Calculated properties

With rev-vdW-DF2, we obtain for Na2ZrGe2SO6 in P1, no. 1 (far pair) (remark: doubtful: it includes the strain energy of another functional's geometry) an interaction energy of the pair (negative for attraction) of 0.574 eV.
With mBEEF, we obtain for Nb7B6S in P-1, no. 2 (far pair) (remark: doubtful: it includes the strain energy of another functional's geometry) an interaction energy of the pair (negative for attraction) of 0.150 eV.
With DFT-HSE06, we obtain for Ir4ZnSn7 in Fd-3m, no. 227 (far pair) (remark: doubtful: it includes the strain energy of another functional's geometry) an interaction energy of the pair (negative for attraction) of -0.086 eV.
With DFT-PBEsol, we obtain for Pd8Al7Ir in P1 (middle pair) (remark: doubtful: the cell, or its vacuum, may be too small for this result) an interaction energy of the pair (negative for attraction) of -0.380 eV.
With DFT-HSE06, we obtain for Ti2TaNbAl10Hg2 in Pmm2, no. 25 (close pair) (remark: doubtful: it includes the strain energy of another functional's geometry) an interaction energy of the pair (negative for attraction) of -0.749 eV.
Calculations on Fe8CoPt5Ni2 in P-1, no. 2 (far pair) with PET-OMat-S (machine-learned potential) (remark: doubtful: the cell, or its vacuum, may be too small for this result) yield an interaction energy of the pair (negative for attraction) of 0.000 eV.
With BEEF-vdW, we obtain for ZnIn5As5Sb in Fmm2, no. 42 (middle pair) (remark: doubtful: it includes the strain energy of another functional's geometry) an interaction energy of the pair (negative for attraction) of -0.089 eV.
With DFT-r2SCAN, we obtain for BaSr5TiO8 in P1, no. 1 (close pair) an interaction energy of the pair (negative for attraction) of -0.117 eV.
With DFT-r2SCAN, we obtain for Ag4Cd2Sn2Te7Se in Cm, no. 8 (far pair) an interaction energy of the pair (negative for attraction) of -0.019 eV.
Calculations on Ni7SiAl8 in Cmmm, no. 65 (middle pair) with DFT-HSE06 (remark: doubtful: it includes the strain energy of another functional's geometry) yield an interaction energy of the pair (negative for attraction) of 0.354 eV.
Calculations on Mg8O2AsS5 in Cc, no. 9 (middle pair) with AM05 (remark: doubtful: it includes the strain energy of another functional's geometry) yield an interaction energy of the pair (negative for attraction) of -0.126 eV.
With CHGNet 0.3.0 (machine-learned potential), we obtain for Na2Pb25Se27 in R3m, no. 160 (far pair) an interaction energy of the pair (negative for attraction) of 0.051 eV.